{"formula": "CH3CH(CH3)NC(CH3)NC(CH3)CH3* → CH3CH(CH3)NC(CH3)N* + CH3CCH3* on the Al/Cu-terminated θ-CuAl2(101) surface", "xc": "rev-vdW-DF2", "C-N distance in the transition state (breaking bond) [Å]": 2.42, "magnitude of the transition state's imaginary frequency (rigid slab) [cm-1]": 204, "net Bader charge on the adsorbate in the transition state [e]": -1.81, "zero-point correction to the forward barrier [eV]": -0.11}